1. double perovskite Na2LiAlH6, under uniaxial strain of +2% in the [110] direction: PET-OMAD-S (machine-learned potential) strain-induced change in total energy 0.835 meV per atom, uniaxial tensile stress (negative in compression) 1.366 GPa
2. Rh3Co7 [P3m1], -2% biaxial strain parallel to (0001): PET-OMat-S (machine-learned potential) strain-induced change in total energy 13.37 meV per atom, average of the two in-plane principal stresses (tension taken as positive) -9.581 GPa
3. ordered AlP0.25As0.75 [Pmm2]: PET-MAD-S 1.6+D3(BJ) (machine-learned potential) compression modulus 73 GPa
4. Te3MoO12 [P4/m]: r²SCAN (remark: doubtful) reciprocal of the direction-averaged inverse hole effective mass 1.572 m_0
5. Ga3P2As [P-4m2]: PBEsol cell volume per atom 20.9 Å³/atom
6. fcc ruthenium: PBEsol compression modulus 344 GPa; vs experiment: Ru (hexagonal, P63/mmc): bulk modulus = 321 GPa
7. InGaPAs [R3m], +1% equibiaxial strain in (0001), other strain components zero: r²SCAN+D3(BJ) strain-induced change in total energy 2.226 meV per atom, average of the two in-plane principal stresses (tension taken as positive) 1.628 GPa
8. B2 PdAl, +1% biaxial strain parallel to (110): PBE lowest optical-branch frequency at the BZ center (negative for an imaginary mode) 204.3 1/cm
9. ordered MoS1.5Te0.5 [P3m1], -1.5% biaxial strain parallel to (0001): r²SCAN+D3(BJ) strain perpendicular to the (0001) plane 0.596 %
10. HgBrI [P-4m2]: PET-OMAD-S+D3(BJ) (machine-learned potential) cell volume per atom 33.4 Å³/atom
11. Ga2InN3 [P-3m1], under uniaxial strain of -1% in the [11-20] direction: PBE strain-induced change in total energy 0.923 meV per atom, uniaxial tensile stress (negative in compression) -2.653 GPa
12. Lu2Pb2O7 [C2/m]: PBE cell volume per atom 17.1 Å³/atom